DFT results

Ca₃MgAu₆Ge₄ [Imm2]
functional: DFT-r2SCAN
3d-projected local density of states at the Fermi level per eV per calcium atom: 0.21
5d-projected local density of states at the Fermi level per eV per gold atom: 0.060
4s-projected local density of states at the Fermi level per eV per germanium atom: 0.037
4p-projected local density of states at the Fermi level per eV per germanium atom: 0.24

Mg₁₄ZrAl [Amm2]
functional: DFT-r2SCAN
4d-projected local density of states at the Fermi level per eV per zirconium atom: 1.67
3p-projected local density of states at the Fermi level per eV per aluminum atom: 0.33

Mg₆Ga₅Sn [Immm]
functional: DFT-r2SCAN
4s-projected local density of states at the Fermi level per eV per gallium atom: 0.088
4p-projected local density of states at the Fermi level per eV per gallium atom: 0.39
5s-projected local density of states at the Fermi level per eV per tin atom: 0.071
5p-projected local density of states at the Fermi level per eV per tin atom: 0.39

LaCu₂Zn₅ [Immm]
functional: DFT-r2SCAN
5d-projected local density of states at the Fermi level per eV per lanthanum atom: 1.14
4f-projected local density of states at the Fermi level per eV per lanthanum atom: 0.11
3d-projected local density of states at the Fermi level per eV per copper atom: 0.088
3d-projected local density of states at the Fermi level per eV per zinc atom: 0.008

Er₂CoGa₈ [P4/mmm]
functional: DFT-r2SCAN
5d-projected local density of states at the Fermi level per eV per erbium atom: 0.35
3d-projected local density of states at the Fermi level per eV per cobalt atom: 0.64
4s-projected local density of states at the Fermi level per eV per gallium atom: 0.067
4p-projected local density of states at the Fermi level per eV per gallium atom: 0.19

Pd₅Zn₂Al [Pbam]
functional: DFT-r2SCAN
4d-projected local density of states at the Fermi level per eV per palladium atom: 0.17
3d-projected local density of states at the Fermi level per eV per zinc atom: 0.009
3p-projected local density of states at the Fermi level per eV per aluminum atom: 0.41

TiIrSn [F4̄3m]
functional: DFT-r2SCAN
3d-projected local density of states at the Fermi level per eV per titanium atom: 1.11
5d-projected local density of states at the Fermi level per eV per iridium atom: 0.49
5s-projected local density of states at the Fermi level per eV per tin atom: 0.023
5p-projected local density of states at the Fermi level per eV per tin atom: 0.79

RhZr2Te4 [C2/m]
functional: r²SCAN+rVV10
4d-projected local density of states at the Fermi level per eV per rhodium atom: 1.13
4d-projected local density of states at the Fermi level per eV per zirconium atom: 0.83
5s-projected local density of states at the Fermi level per eV per tellurium atom: 0.027
5p-projected local density of states at the Fermi level per eV per tellurium atom: 0.27

ZrPtZn₂ [F4̄3m]
functional: DFT-r2SCAN
4d-projected local density of states at the Fermi level per eV per zirconium atom: 1.02
5d-projected local density of states at the Fermi level per eV per platinum atom: 0.19
3d-projected local density of states at the Fermi level per eV per zinc atom: 0.013

Pd5RhTe12 [C2/m]
functional: r²SCAN+rVV10
4d-projected local density of states at the Fermi level per eV per palladium atom: 0.25
4d-projected local density of states at the Fermi level per eV per rhodium atom: 0.25
5s-projected local density of states at the Fermi level per eV per tellurium atom: 0.019
5p-projected local density of states at the Fermi level per eV per tellurium atom: 0.42

BaSn₅ [P6/mmm]
functional: DFT-r2SCAN
5d-projected local density of states at the Fermi level per eV per barium atom: 0.29
5s-projected local density of states at the Fermi level per eV per tin atom: 0.081
5p-projected local density of states at the Fermi level per eV per tin atom: 0.42

BaMo3Se3 [P63/m]
functional: DFT-r2SCAN
5d-projected local density of states at the Fermi level per eV per barium atom: 0.36
4d-projected local density of states at the Fermi level per eV per molybdenum atom: 0.59
4p-projected local density of states at the Fermi level per eV per selenium atom: 0.037